First-principles data

CaB4O7 (space group Pmn21) was studied in evGW0, where its calculated E_gap equals 11.12 eV.
Li2CuN (space group Cmcm) was studied in HSE, where its calculated E_gap equals 0.70 eV.
Li3(CN2)(N3) (space group P-1) was studied in HSE, where its calculated E_gap equals 5.01 eV.
F4 Pd1 Sr1 (space group I4/mcm, No. 140) was studied in r²SCAN, where its calculated E_gap equals 1.68 eV.